{"compound": "InPd2Zn", "space_group": "Fm-3m", "method": "LDA", "calculated band gap [eV]": 0.0}
{"compound": "Na2O4Pd3", "space_group": "Immm", "system": "Ga-for-Pd substitution (site 2 of 2), site fraction 1/12", "method": "PBEsol+DMFT", "largest persistent d-electron local moment in the paramagnet [Bohr magnetons]": 0.314, "maximum equal-time d-shell moment [Bohr magnetons]": 0.903}
{"compound": "Ga7Ir2Sc", "space_group": "Fmmm", "system": "Hg-for-Ga substitution (4-fold site), site fraction 1/21", "method": "r²SCAN", "energy of substitution [eV]": 1.1}
{"compound": "BiScTe3", "space_group": "R3m", "method": "HSE06+D3", "calculated band gap [eV]": 0.7}
{"compound": "ordered Ba0.75Sr0.25", "space_group": "C2/m", "system": "(100) face, film thickness 9.2 Å", "method": "GGA-PBEsol", "E_surf [J m-2]": 0.4}
{"compound": "CsRbPdH2", "space_group": "Cmcm", "method": "N12", "directionally averaged hole effective mass (harmonic mean) [m_0]": 2.989, "maximum zone-centre vibrational frequency of the computational cell [cm^-1]": 1641, "mixing enthalpy with respect to I4/mmm Cs2PdH2 and I4/mmm Rb2PdH2 [meV per atom]": 5.073}
{"compound": "GeHfPd", "space_group": "P6_3mc", "method": "r²SCAN", "electronic density of states near the Fermi level (within about 0.4 eV) [states/eV per atom]": 0.238}
{"compound": "Mo2V5", "space_group": "C2/m", "method": "GGA-PBEsol", "ΔH_f [eV per atom]": -0.1}
{"compound": "Ag12Au3Cu", "space_group": "P4/mmm", "system": "Pd-for-Ag substitution (site 1 of 5), site fraction 1/24", "method": "GGA-PBEsol", "electronic density of states near the Fermi level (within about 0.4 eV) [states/eV per atom]": 0.307}
{"compound": "orthorhombic Cu2GeSe3", "system": "Pt-for-Ge substitution, site fraction 1/5", "method": "HSE06", "electronic density of states near the Fermi level (within about 0.4 eV) [states/eV per atom]": 0.147}
{"compound": "Na2TcI6", "space_group": "R-3", "system": "Br substituting for I, 1 in 24", "method": "HSE06", "remark": "doubtful: it includes the strain energy of another functional's geometry", "energy of substitution [eV]": -0.9}
{"compound": "C2HfTa", "space_group": "R-3m", "system": "W-for-Ta substitution, site fraction 1/7", "method": "r²SCAN", "cell parameter a [Å]": 3.201, "cell length c [Å]": 15.75, "average bond length at the dopant site (6 nearest neighbors) [Å]": 2.234, "change in average atomic volume [%]": -0.584}